Calculated properties

We ran the study of adsorption in BEEF-vdW (on RPBE's structures) on Li$_{2}$Pd$_{3}$Pb$_{3}$(10-10) (space group P6$_{3}$/mcm) and found that its BEEF-vdW ensemble uncertainty in the H adsorption energy is 0.12 eV, its Bayesian error estimate for the CO adsorption energy (BEEF-vdW) is 0.15 eV and its standard deviation of E$_{ads}$(H) − E$_{ads}$(CO) over the BEEF-vdW ensemble is 0.10 eV.